DFT results

With DFT (r2SCAN), we obtain for Sc$_{3}$Fe$_{7}$Ga$_{2}$ [C2/m] a density of states within about 0.4 eV of the Fermi level of 0.632 states/eV per atom, a spin polarisation near the Fermi level of -33.20 % and a largest spin moment on one atom of 2.518 μB.
Calculations on a Zr$_{\mathrm{Hf}}^{0}$ center in HfZrO [P3m1] (periodic cell with 27 atoms) with v2-sregTM yield a density of states within about 0.4 eV of the Fermi level of 0.298 states/eV per atom.
With hybrid DFT (HSE06), we obtain for a Mo$_{\mathrm{Si}}$ center in β1-trinickel silicide (substitution level 1/8) a density of states within about 0.4 eV of the Fermi level of 0.292 states/eV per atom.
With HISS, we obtain for TaWS4 [Pmmn] a density of states within about 0.4 eV of the Fermi level of 0.261 states/eV per atom.
With DFT-PBEsol, we obtain for a Sc$_{\mathrm{Ni}}^{0}$ center (site 2 of 4) in Sc$_{3}$Ni$_{8}$Sn [Cm] (periodic cell with 36 atoms) a density of states within about 0.4 eV of the Fermi level of 0.815 states/eV per atom.
Calculations on a Se$_{\mathrm{C}}$ center (next to 6 Cr) in TaCrGaC [P$\bar{3}$m1] (substitution level 1/8) with DFT-PBEsol yield a density of states within about 0.4 eV of the Fermi level of 0.684 states/eV per atom.
With DFT-PBEsol, we obtain for ZrIr$_{2}$Zn [Fm$\bar{3}$m] a density of states within about 0.4 eV of the Fermi level of 0.215 states/eV per atom.
Calculations on a V$_{\mathrm{Ba}}^{0}$ center in Ba$_{2}$Ag$_{3}$Al$_{4}$Sn [P$\bar{4}$m2] (periodic cell with 30 atoms) with DFT (LDA) yield a density of states within about 0.4 eV of the Fermi level of 0.550 states/eV per atom.
With DFT (r2SCAN), we obtain for a Cd$_{\mathrm{Mg}}$ center in MgZr$_{2}$N$_{3}$ [Pnma] (substitution level 1/8) a density of states within about 0.4 eV of the Fermi level of 0.164 states/eV per atom.
With r2SCAN+D3(BJ)-ATM, we obtain for Ti$_{2}$SbS [R3m] a density of states within about 0.4 eV of the Fermi level of 0.630 states/eV per atom.
Calculations on Mn substituting for Ir (site 1 of 2) in Ti6Ir7Al16 [Fm-3m] (1 in 7) with optB86b-vdW yield a density of states within about 0.4 eV of the Fermi level of 0.589 states/eV per atom, a spin polarisation near the Fermi level of -7.68 %, a net spin moment of the cell of 2.683 μB and a largest spin moment on one atom of 1.924 μB.
Calculations on Ca2ZrSnP4 [P2/m] with GAM yield a density of states within about 0.4 eV of the Fermi level of 0.245 states/eV per atom.
With DFT (r2SCAN), we obtain for TaVPt$_{2}$ [C2/m] a density of states within about 0.4 eV of the Fermi level of 0.795 states/eV per atom and an energy of mixing from VPt and TaPt in the Pmma structure of -8.805 meV/atom.
Calculations on Ag7Sn [Fm-3m] with BEEF-vdW (remark: doubtful) yield a density of states within about 0.4 eV of the Fermi level of 0.294 states/eV per atom.
Calculations on a W$_{\mathrm{Al}}^{0}$ center (site 2 of 4) in WMoPtAl$_{9}$ [P312] (periodic cell with 36 atoms) with DFT-PBEsol yield a density of states within about 0.4 eV of the Fermi level of 0.497 states/eV per atom.
Calculations on Mg5Zn4Al4 [P-1] with optB88-vdW yield a density of states within about 0.4 eV of the Fermi level of 0.386 states/eV per atom.
With hybrid DFT (HSE06), we obtain for an Ag$_{\mathrm{Pd}}$ center (site 3 of 3) in La$_{2}$Pd$_{4}$GaAs$_{3}$ [C222] (substitution level 1/12) a density of states within about 0.4 eV of the Fermi level of 0.350 states/eV per atom.
Calculations on a Pb$_{\mathrm{Mg}}$ center in MgRu$_{2}$Al$_{3}$ [P4/mmm] (substitution level 1/9) with r2SCAN+rVV10 yield a density of states within about 0.4 eV of the Fermi level of 0.234 states/eV per atom.
With DFT (r2SCAN), we obtain for an O$_{\mathrm{i}}^{0}$ center in Ga$_{6}$AlAsSb$_{6}$ [R3m] (periodic cell with 42 atoms) a density of states within about 0.4 eV of the Fermi level of 0.124 states/eV per atom.
Calculations on Mn substituting for Ge in beta-MoGe2 [I4/mmm] (5.56% Mn) with HSEsol yield a density of states within about 0.4 eV of the Fermi level of 0.211 states/eV per atom, a spin polarisation near the Fermi level of 38.61 %, a net spin moment of the cell of 3.54 μB and a largest spin moment on one atom of 4.186 μB.
Calculations on a Mn$_{\mathrm{Mo}}$ center (site 6 of 7) in Nb$_{3}$Mo$_{13}$ [Amm2] (substitution level 1/26) with DFT-PBEsol yield a density of states within about 0.4 eV of the Fermi level of 0.610 states/eV per atom.
With DFT (r2SCAN), we obtain for Mg substituting for Zn (next to 4 Au, 4 Ir and 6 Zn) in Ir2AuZn3 [P4/mmm] (1 in 12) a density of states within about 0.4 eV of the Fermi level of 0.307 states/eV per atom.
Calculations on a V$_{\mathrm{Al}}^{0}$ center (4-fold site) in NbNi$_{2}$Al$_{3}$ [P4/mmm] (periodic cell with 24 atoms) with DFT (r2SCAN) yield a density of states within about 0.4 eV of the Fermi level of 0.490 states/eV per atom.
Calculations on a V$_{\mathrm{Y}}^{0}$ center (12-fold site) in Y$_{3}$Ru$_{3}$Zn$_{8}$ [C2/m] (periodic cell with 28 atoms) with DFT (r2SCAN) yield a density of states within about 0.4 eV of the Fermi level of 0.602 states/eV per atom.